formula	space group	case	method	remark	result
(100)-oriented Au₆CrPd₂ surface	C2/m	11.5 Å film	r2SCAN	not the ground state	workfunction 4.86 eV
CsTiO6I	P312	(11-20) surface, 7.8 Å film	HSE06	-	calculated electronic band gap 3.83 eV
(110)-oriented CaSr₅Zn₄ surface	P4/mmm	10.9 Å film	rev-vdW-DF2	-	workfunction 2.75 eV
C₄Sc₂Ta₃	C2/m	neutral tantalum-site vacancy (5-fold site), 27-atom cell, from the pure elements	mBEEF	doubtful: it includes the strain energy of another functional's geometry	formation energy E_f 5.27 eV
(100)-oriented Ga₂InP₃ surface	C2/m	17.9 Å film	r2SCAN	-	ionization potential 4.77 eV
InSb2Se	P-1	(010) surface, 14.0 Å film	HSE06	-	calculated minimum direct energy gap 1.361 eV
C₂GaMo₂Ti	P6₃/mmc	neutral gallium antisite on the carbon site, 48-atom cell	r2SCAN	-	mean radial displacement of the defect's first coordination shell (positive outward) 0.208 Å; maximum host-atom displacement 0.258 Å
Al5P2As2Sb	Cm	(010) surface, 4.0 Å film	HSE12s	-	electron affinity 3.58 eV
IrMg₄Rh₃	R3̄m	-	SevenNet-l3i5 (machine-learned potential)	-	shear modulus (VRH average) 38.71 GPa; isotropic Young's modulus in the Voigt–Reuss–Hill (VRH) scheme 105.9 GPa; elastic modulus C11 199.3 GPa; elastic modulus C12 108.2 GPa; elastic modulus C13 94.19 GPa; elastic modulus C33 205.2 GPa
Ga₂Te₅	I4/m	palladium incorporated on the tellurium sublattice (4-fold site), 1 in 20	r2SCAN	-	unit-cell edge length a 8.051 Å; unit cell dimension c 6.922 Å; average of the 4 shortest interatomic distances from the doping site 2.682 Å; lattice volume change on a per-atom basis -2.206 %
(110)-oriented post-perovskite CoF₃Na surface	-	11.4 Å film	PBEsol	doubtful: the cell isn't fully relaxed	surface energy per unit area 0.60 J/m²
Mg₃S₂Se	Pm	-	PET-OMAD-S+D3(BJ) (machine-learned potential)	-	formation energy -1.39 eV per atom
(100)-oriented S₂SnSr surface	P2₁/m	12.6 Å film	HISS	-	electron affinity 3.32 eV
infinite-layer CaCuO₂	-	bismuth incorporated on the calcium sublattice, 1 in 8	r2SCAN+D3(BJ)-ATM+SOC	-	D(E) averaged from about 0.4 eV below to about 0.4 eV above EF 0.161 states/eV per atom
Ca4Ni3Bi8	P-4m2	neutral Ni vacancy (site 3 of 3), 30-atom cell	BEEF-vdW	-	D(E) averaged from about 0.4 eV below to about 0.4 eV above EF 0.623 states/eV per atom
Heusler Co₂MnSn	-	-	PBEsol+DMFT	-	largest local d moment surviving at long times in the paramagnet 3.516 Bohr magnetons; largest instantaneous d-shell magnetic moment 3.671 Bohr magnetons
sulphotsumoite (Bi₃STe₂)	-	boron incorporated on the sulfur sublattice, 1 in 6	r2SCAN+rVV10	-	unit-cell edge length a 4.307 Å; unit cell dimension c 23.64 Å; average of the 3 shortest interatomic distances from the doping site 2.486 Å; lattice volume change on a per-atom basis -1.350 %
Cu₂In₂S₃Se	C2	-	HSE06	-	effective mass of electrons 0.13 m_e
(100)-oriented MgPd₄Pt surface	Cmmm	7.8 Å film	HSE06	-	workfunction 4.72 eV
PdSc₃Sn₂	P4/mmm	-	rev-vdW-DF2	-	D(E) averaged from about 0.4 eV below to about 0.4 eV above EF 0.832 states/eV per atom
CrFe₅Ni₆	C2/m	neutral chromium antisite on the iron site (next to 1 Cr, 3 Fe and 8 Ni), 24-atom cell, from the pure elements	SevenNet-0 (machine-learned potential)	-	formation energy E_f -0.02 eV
Cs₃KN₈V₄	P4̄m2	-	r2SCAN	-	effective mass of electrons 0.26 m_e
Fe2PtPd	P2/m	Ga substituting for Fe (site 1 of 3), 1 in 16	r2SCAN	-	D(E) averaged from about 0.4 eV below to about 0.4 eV above EF 0.579 states/eV per atom; spin polarisation in the vicinity of the Fermi level -55.09 %; M_tot per cell 52.28 Bohr magnetons; largest local magnetic moment (spin contribution) 3.204 Bohr magnetons
GaAl2As3	Pm	neutral Al-on-As antisite (site 6 of 6), 24-atom cell	optB88-vdW	doubtful	M_tot per cell 0.001 Bohr magnetons